Simulation summary

Formula & Symmetry & Case & Method & Unit-cell edge length a [Å] & Lattice parameter c [Å] & Mean dopant-site bond length (CN = 3) [Å] & per-atom volume change ΔV/V$_{0}$ [%] \\
\hline
W$_{3}$MoS$_{3}$Se$_{5}$ & P3m1 & substitutional Cl on the Se site (site 4 of 5), 1 of 15 replaced & PBE+D3(BJ) & 3.220 & 25.04 & 2.483 & -0.792 \\